Calculated properties

SrBiCuS$_3$ (space group Cmcm)
functional: PBE+D3(BJ)
calculated smallest direct gap: 1.712 eV

PbTiO3 (space group P4mm), +3.6% biaxial strain in the (001) plane, other dimensions held
functional: GW (G₀W₀@PBE)
calculated smallest direct gap: 3.360 eV

CaMg$_2$PBi (space group P3m1), +2.4% biaxial strain in the (11-20) plane
functional: GW (G₀W₀@LDA)
calculated smallest direct gap: 0.706 eV

gallium nitride, +1.5% biaxial strain in the (0001) plane
functional: GW (G₀W₀@PBE)
calculated smallest direct gap: 2.704 eV
observed: unstrained GaN (P63mc): band gap = 3.4 eV (bulk)